{"formula": "Ba2NiAsN", "sg": "P4/mmm", "xc": "r2SCAN meta-GGA", "volume-normalised absorption cross-section of a small spherical particle in water over 400–700 nm [μm²/μm³]": 22, "volume-normalised absorption cross-section of a small spherical particle in water over 700–1350 nm [μm²/μm³]": 3.4}
{"formula": "Ga6Cr4Se15", "sg": "Cm", "xc": "r2SCAN meta-GGA", "elastic stiffness constant C11 [GPa]": 70.0, "elastic stiffness constant C12 [GPa]": 26.5, "elastic stiffness constant C13 [GPa]": 22.0, "elastic stiffness constant C22 [GPa]": 105, "elastic stiffness constant C23 [GPa]": 28.2, "elastic stiffness constant C33 [GPa]": 92.7}
{"formula": "InSnVF6", "sg": "P1", "xc": "r2SCAN+U+rVV10", "elastic stiffness constant C45 [GPa]": -1.0, "elastic stiffness constant C46 [GPa]": 0.6, "elastic stiffness constant C56 [GPa]": 2.1}
{"formula": "C3H10N2TeZn", "sg": "Pbcm", "xc": "r2SCAN+rVV10 shifted to the HSE06 gap", "energy at which direct absorption first reaches 1 per micrometre [eV]": 4.35, "calculated E_onset − E_g [eV]": 0.08, "energy at which direct absorption first reaches 10 per micrometre [eV]": 4.81, "α_direct at λ = 589 nm [per μm]": 0.00, "ideal solar conversion efficiency of a 0.5 micron thick PV cell without phonon-assisted absorption [%]": 0.0}
{"formula": "YSc2S4", "sg": "Cmcm", "xc": "r2SCAN meta-GGA", "ΔH_f [eV atom⁻¹]": -2.27}
{"formula": "VRuSi", "sg": "Ima2", "xc": "r2SCAN meta-GGA", "mean Bader effective charge Q_B of V [e]": 1.14, "mean Bader effective charge Q_B of Ru [e]": -0.98, "mean Bader effective charge Q_B of Si [e]": -0.16}
{"formula": "Pd2AuGa2", "sg": "P4/mbm", "xc": "r2SCAN meta-GGA", "4d-projected local density of states at the Fermi level per eV per palladium atom": 0.21, "5d-projected local density of states at the Fermi level per eV per gold atom": 0.066, "4s-projected local density of states at the Fermi level per eV per gallium atom": 0.054, "4p-projected local density of states at the Fermi level per eV per gallium atom": 0.33}
{"formula": "K4PbO4", "sg": "P-1", "xc": "r2SCAN meta-GGA", "energy above hull (E_hull) [meV/atom]": 0.0, "E_coh [eV atom⁻¹]": 3.36, "volumetric mass density [g/cm³]": 3.79, "energy of formation including the spin-orbit interaction [eV atom⁻¹]": -1.387}
{"formula": "C14H8Cl5O3PS", "sg": "P-1", "xc": "r2SCAN+rVV10", "avg. Bader vol. (C) [Å³]": 9.9, "avg. Bader vol. (H) [Å³]": 6.6, "avg. Bader vol. (P) [Å³]": 4.7, "avg. Bader vol. (O) [Å³]": 14.3, "avg. Bader vol. (S) [Å³]": 34.9, "avg. Bader vol. (Cl) [Å³]": 29.9}
{"formula": "FrBi(SO4)2", "sg": "R-3", "xc": "r2SCAN meta-GGA", "atomic volume [Å³ per atom]": 17.6}
{"formula": "KCdAs", "sg": "P4/nmm", "xc": "r2SCAN+SOC", "energy separation of the spin-split valence bands [meV]": 0.00, "k-linear spin-splitting coefficient of the valence band [eV Å]": 0.00, "spin splitting of the conduction band [meV]": 0.00, "CB spin-splitting coefficient α [eV Å]": 0.00}
{"formula": "CaIrIn", "sg": "Pnma", "xc": "r2SCAN meta-GGA", "width of the photon-energy range with hyperbolic dispersion [eV]": 0.00, "avg. Im ε_inter for λ from 800 to 2500 nm": 30}